DFT results

Q: What does HSE06 on r2SCAN geometries give for an H atom (neighbours Ga at 1.57 Å (which has 3 O); nearest O at 2.62 and 2.77 Å) at an O vacancy holding one H (charge +1; as H on metal; the missing O was bonded to 1 In, 1 Ga and 2 Zn; nearest metals Ga at 1.9 Å, In at 2.3 Å, Zn at 2.6 Å, Zn at 3.1 Å and In at 3.6 Å) in InGaZnO$_4$ (amorphous) (remark: such values missed their lab check, which had only other elements; a learned potential made the glass; includes a lasting rearrangement of the glass)?
A: The quadrupole coupling C_Q of ²H is 0.074 MHz and the field-gradient asymmetry η is 0.13.